According to Tersoff (force field), GeSi2 (space group P-3m1) (+2.4% biaxial strain in the (0001) plane) has a ΔE vs. the undeformed cell of 14.79 meV per atom and a mean in-plane stress σ∥ (positive = tensile) of 4.572 GPa. According to PBE+rVV10L, InAlYN3 (space group P3m1) has an electron band mass of 0.43 m₀. At the WC level, a sheet of PtSSe shows a calculated E_gap of 1.41 eV. At the GFN1-xTB (tight binding) level, InB3As4 (space group P-43m) shows a volume of 16.4 Å³ per atom.